DFT results

Task: estimate the r2SCAN result for ordered In₀.₅Ga₀.₅AlO₃ (No. 146) (remark: doubtful: it includes the strain energy of another functional's geometry).
Answer: energy of mixing from GaAlO3 and InAlO3 in the R3c structure 14.63 meV/atom

Q: What does PBEsol give for ordered In₀.₇₅Ga₀.₂₅AlO₃ (No. 146) (remark: doubtful: the cell and its end members may not have kept one structure)?
A: The energy of mixing from GaAlO3 and InAlO3 in the R3c structure is 15.24 meV/atom.